Simulation summary

According to r2SCAN, Ba₄TeI₄ in C2/m has a B0 of 15 GPa.
At the HSEsol level, a (101) film of GdCo2B2 (about 10 Å thick, with Ir for the outermost Co) shows a total magnetic moment per atom of 1.4 μB per atom.
According to r²SCAN+rVV10, Co_Ru in TiRu₂Ni₂Al₃ in Amm2 (25% Co) has a mean density of states in a window of roughly ±0.4 eV centred on EF of 0.464 states/eV per atom.
At the r2SCAN level, the (001) surface of CsAuTeSe₂ in C2/c (14.5 Å film) shows an IP of 4.8 eV.
According to RS-DDH, Mg2Hg2Se3S in Pm has a calculated E_gap of 1.5 eV.
At the PBEsol level, Pt substituting for Ni (next to 4 Fe, 4 Mn and 4 Ni) in Mn2Fe3Pd3Ni2 in P4mm (25% Pt) (remark: not the ground state) shows a mean density of states in a window of roughly ±0.4 eV centred on EF of 0.891 states/eV per atom, a degree of spin polarisation around EF of -40.79 %, a net μ_spin per cell of 36.43 μ_B and a maximum local spin moment of 3.714 μ_B.
According to AM05, W₂B₂C in Imm2 (remark: doubtful: it includes the strain energy of another functional's geometry) has a formation energy of 0.2 eV per atom.
At the HSE12s level, a (101̄1)-oriented slab of Mg₈Ag₆Sn (about 13 Å thick (on the ordered crystal's own axes), with Zn for the outermost Ag) shows a work function Φ of 3.9 eV.
At the r2SCAN level, F substituting for N (next to 3 Hf and 3 Zr) in Hf3Zr5N8 in R-3m (1 in 16) shows a unit-cell parameter a of 6.474 Å, a unit-cell edge length c of 15.88 Å, an average of the 6 shortest interatomic distances from the doping site of 2.445 Å and a volume change per atom of 1.024 %.
At the rVV10 level, a 2D sheet of MoTe₂ in P6̄m2 (1 layer) shows an IP of 5.0 eV. In experiments on MoTe2 (P63/mmc), the ionisation energy is 4.9 eV ((0001) face, photoemission).
At the HISS level, neutral Cl_N in Sr₂N₂Cl in C2/c (30-atom cell) shows a mean density of states in a window of roughly ±0.4 eV centred on EF of 0.111 states/eV per atom.
At the PBEsol level, N_C (next to 4 Si) in WSi₂C₃ in P3m1 (1 in 12) shows an energy of substitution of -1.7 eV.
At the HSE06 level, the (101̄0) surface of Zr₃PdAu₂Zn₃ in P6̄2m (19.3 Å film) shows a mean density of states in a window of roughly ±0.2 eV centred on EF of 0.575 states/eV per atom.
At the PBEsol level, neutral V_Eu in EuAgP in P6₃/mmc (24-atom cell) (remark: doubtful) shows a mean density of states in a window of roughly ±0.4 eV centred on EF of 2.399 states/eV per atom.
At the r2SCAN level, Sr_Y (site 2 of 3) in LaY₅N₆ in C2/m (1 in 20) shows an energy of substitution of 3.4 eV.
According to v2-sregTM, the (112̄0) surface of TiPt₃Si₆ in P3m1 (3.8 Å film) has a work function Φ of 4.8 eV.